PBEsol ΔSCF on r2SCAN geometries gives silicon on the gallium site paired with an indium-site vacancy (Si_Ga–V_In) in InGaZnO4 [P2/m] (Ga and Zn ordered in rows, charge -2, on the In site with 6 O at 2.15 to 2.21 Å, atom: O with 1 Si at 1.65 Å and 2 Zn at 2.04 to 2.05 Å, 1.7 Å from the defect) (remark: such values missed their lab check) an oxygen 1s core-electron binding energy minus its value at the same site in the defect-free lattice of 0.08 eV and an O 1s core-level binding energy shift relative to the average over O sites in the perfect crystal of 0.17 eV.